Crystal & Symmetry & System & Method & Mean κ$_{lat}$ at T = 60 K obtained by solving the phonon Boltzmann equation with r2SCAN force constants [W m-1 K-1] & r2SCAN BTE phonon thermal conductivity κ$_{ph}$ in the direction of poorest heat conduction at 60 K [W m-1 K-1] & Anisotropy factor κ$_{lat}$(max)/κ$_{lat}$(min) at T = 60 K from the BTE with the r2SCAN meta-GGA & r2SCAN Boltzmann-equation mean phonon linewidth relative to frequency at 60 K [%] & Fraction of the phonon thermal conductivity carried by interband tunneling at 60 K (r2SCAN BTE) [%] \\
\hline
LaSiTe$_{3}$ & No. 14 & temperature: 60 & Boltzmann equation in r²SCAN & 4.16 & 3.51 & 1.39 & 0.37 & 1.26 \\